According to LAK on r2SCAN geometries, an H atom (neighbours Zn at 1.85 Å (which has 3 O), In at 1.86 Å (4 O); nearest O at 2.73 and 2.97 Å) at an O vacancy holding one H (charge +1; as H on metal; the missing O was bonded to 1 In and 2 Zn; nearest metals In at 1.9 Å, Zn at 2.2 Å, Zn at 2.3 Å, Zn at 3.3 Å and In at 4.1 Å) in amorphous InGaZnO4 of low density (5.24 g/cm³) (remark: such values missed their lab check, which had only other elements; a learned potential made the glass; includes a lasting rearrangement of the glass) has a ²H quadrupole coupling constant C_Q of 0.062 MHz and a quadrupolar asymmetry parameter η_Q of 0.13.
At the rev-vdW-DF2 level, CH₂N(CH₂)NH₂* → CH₂NCH₂* + NH₂* on Cu(111) (remark: this method missed its lab check) shows an E_a from the adsorbed reactant of 0.83 eV.
At the r2SCAN ΔSCF level, the O-O pair (Oᵢ–O_{N}) in beta-Si₃N₄ (charge -3, on the N site with 3 Si at 1.73 to 1.74 Å, atom: Si with 2 O at 1.76 to 1.78 Å, 3 N at 1.84 to 2.02 Å and 1 Si at 2.34 Å, 1.3 Å from the defect) (remark: such values missed their lab check; the frozen core may make Si's shifts 10 to 20% too large) shows a Si 2p binding energy shift with respect to the pristine bulk of -2.53 eV, an initial-state term of ΔE_B(Si 2p) (defective minus perfect crystal) of -2.14 eV and a final-state contribution to the Si 2p core-level shift relative to the perfect crystal of -0.39 eV.
According to r2SCAN+rVV10//rev-vdW-DF2, an adlayer of atomic H on Al/Cu-terminated θ-CuAl2(101) (slab cell with a surface area of 1.41 nm²) (remark: not checked against measurements) has an average formation energy per adsorbate with respect to H₂ gas, 0.7 adsorbates/nm² of -0.41 eV, an average formation energy per adsorbate with respect to H₂ gas, 4.3 adsorbates/nm² of -0.43 eV, an average formation energy per adsorbate with respect to H₂ gas, 6.4 adsorbates/nm² of -0.33 eV and an average formation energy per adsorbate with respect to H₂ gas, 21.3 adsorbates/nm² of -0.07 eV.
At the optB88-vdW//rev-vdW-DF2 level, the loss of one O atom from adsorbed HCOOH to the Mo(110) surface, leaving CHOH* and O*, at a bromine precoverage of 5.3 atoms per nm² (slab cell with a surface area of 1.12 nm²) (remark: the same calculation in rev-vdW-DF2 missed its lab check on clean surfaces' barriers; the layer rearranges into a higher form than its reference, and a lower one may exist; the barrier may be too high, as the path starts above the reactants' lowest state) shows an E_a from the adsorbed reactant of 0.33 eV.
According to r2SCAN+rVV10//rev-vdW-DF2, O adatom overlayer on Ni(111) (slab cell with a surface area of 0.85 nm²) (remark: not checked against measurements; its magnetic state may differ from rev-vdW-DF2's) has an average formation energy per adsorbate with respect to O₂ gas, 10.6 adsorbates/nm² of -2.11 eV.
According to HSE06, an O vacancy near the interface of amorphous ZrO2 on amorphous SiO2 (0.3 Å into the amorphous ZrO2 from interface 1, at a site bonded to 1 Si + 1 Zr) (remark: one site in one model; this method missed its lab check) has a Fermi-contact term A_iso for Si-29, atom of highest spin density, q = +1 of -706.3 MHz.
At the r2SCAN on r2SCAN+rVV10 geometries level, a surface Si atom (bonded to H and 2 Si, and to C of the adsorbate; 1.4 Å below the adsorbate-free surface's top heavy atom) beside reacted 3-hexyne (inserted into a surface Si-Si bond) on Si(100)(2×1) with 0.5 ML OH and 0.5 ML H paired on each dimer, with OH confined to one side of the row (surface coverage 0.85 nm⁻²) (remark: other products may be lower) shows a net Bader charge of the silicon atom in the ground state of 1.32 e and a final-state partial charge on Si from Bader analysis, including the charge of the core hole of 0.02 e.
At the scalar-relativistic PBE0 level, a single gas-phase pair of neutral Ni and Xe atoms (lowest state identified, atoms colliding head-on, vs. initial relative kinetic energy) (remark: not checked against measurements) shows a classical turning point at 1 eV of 2.125 Å, a classical turning point at 3 eV of 1.861 Å, a classical turning point at 10 eV of 1.603 Å, a classical turning point at 30 eV of 1.361 Å, a classical turning point at 100 eV of 1.095 Å and a classical turning point at 300 eV of 0.870 Å.
At the B2GP-PLYP-D3(BJ)//ωB97X-D3(BJ) level, the gas-phase dissociative ionization e⁻ + TaMeCl3 → TaCl3⁺ + CH3 + 2 e⁻ (remark: not checked against measurements) shows a thermochemical threshold at 0 K of 10.34 eV.
At the DD-RSH-CAM level, Ni replacing In (Ni_{In}) in InAs (remark: a further charge may be stable; this method missed its lab check) shows a most positive stable charge state of 0.00 e and a lowest stable defect charge state of -1 e.
According to PBEsol on rescaled r2SCAN geometries, a freestanding (001) thin film (t = 0.62 nm) of orthorhombic Ru₂Si in Pnma, orthorhombic (10 atomic layers, Si termination top and bottom, bulk-truncated d_12(Si–Ru) = 0.24 Å) has a Fermi-level DOS per atom of 0.692 states/(eV atom).
At the r2SCAN on r2SCAN+rVV10 geometries level, one triplet O2 molecule in low-density amorphous form of SiO₂ (lowest-energy solute site in one amorphous cell, centred 3.13 Å from the nearest atom of the solute-free host, minimum solute–host separation r(O–O) = 3.13 Å) (remark: not checked against measurements; the glass is a bond-switching model; the search can miss sites where the gas takes an electron or reacts) shows an energy of solution from the gas phase (negative if energetically favourable) of -0.09 eV.
According to r2SCAN, the 102 O atoms in amorphous In-Zn oxide (In:Zn = 5:1) (defect-free, quenched sample 2) (remark: not checked against measurements; a learned potential made the glass) has a standard deviation of the initial-state O 1s core-level shift across atoms of 0.29 eV, a most negative initial-state O 1s XPS chemical shift from the mean binding energy of -0.65 eV and an initial-state E_B,max − ⟨E_B⟩ for the O 1s level of these atoms of 0.62 eV.
According to RPBE ΔSCF on r2SCAN+rVV10 geometries, a C atom (in CH3; bonded to 3 H, and to 3 Ru of the surface) of the adsorbed product of the step SiMe3* → SiMe2* + Me* (earlier: SiMe3(NMe2) dissociates at its bond to NMe2) on Ru(0001) (clean surface) (surface coverage 0.99 nm⁻²) (remark: not checked against measurements; the product may have lower forms) has a shift in carbon 1s binding energy, after adding the work function of the surface without adsorbate, from that of C bonded to 3 H and one Si in N,N-dimethyltrimethylsilylamine vapour of -0.57 eV.
According to r2SCAN+rVV10, Rh/Rh(111), single adatom at a B-type step with alternating Rh and Mg edge atoms (remark: this method missed its lab check on barriers; the adatom is metastable, as it's lower once it enters or rearranges the surface; the slab's magnetism may be an artefact; the added element's arrangement is assumed) has an upper-terrace surface diffusion activation energy, hop mechanism of 0.221 eV, a hop barrier for an adatom attached at the step's foot, moving along the step of 0.691 eV, a step-descent barrier by hopping, from the upper step edge of 1.180 eV, a ΔE_ES for the hopping mechanism, E_TS(descent) − E_TS(terrace) of 0.885 eV, an E_a for step descent by exchange (initial state at the upper step edge) of 0.365 eV and a Schwoebel barrier for exchange at the step edge (descent saddle less terrace saddle) of 0.070 eV.